DFT results

Compound, Symmetry, Case, Theory, Result
triclinic Y4AlCl5, #2, "neutral V_Y (next to 2 Al and 4 Cl), 30-atom cell", HISS, density of states N(E) averaged over approximately EF ± 0.4 eV 0.256 states/eV per atom
KAg3Te2, C2/m, "(100) surface, 15.7 Å film", r2SCAN, calculated bandgap 0.50 eV
orthorhombic MoVSe4, #51, "neutral v_Se (next to 1 Mo and 2 V), 24-atom cell", LDA, density of states N(E) averaged over approximately EF ± 0.4 eV 0.583 states/eV per atom; largest on-site spin moment 0.003 μB
SnGeBi4Te8, P2/m, "sheet, 1 layer", HSE06, electron affinity 4.15 eV